At the PBEsol level, TlLaK₂I₆ (R3) shows a bulk elastic modulus of 12 GPa.

At the PBEsol level, GaCdSbTe (R3m) shows a bulk elastic modulus of 45 GPa.

At the PBEsol level, TaTlSr₂O₆ (C2/m) shows a bulk elastic modulus of 141 GPa.

According to MACE-MPA-0 (machine-learned potential), CuScTe₂ (P4̄2₁m) has a bulk elastic modulus of 46 GPa.

At the EAM (force field) level, Au₇Cu₂ (P3̄1m) shows a bulk elastic modulus of 162 GPa.

According to PBEsol, Li₃FrS₂ (P3̄m1) has a bulk elastic modulus of 8 GPa.

According to PET-OMat-S (machine-learned potential), RhSrGe₃ (I4mm) has a bulk elastic modulus of 78 GPa.

According to r²SCAN, ScSe (P6̄m2) has a bulk elastic modulus of 87 GPa.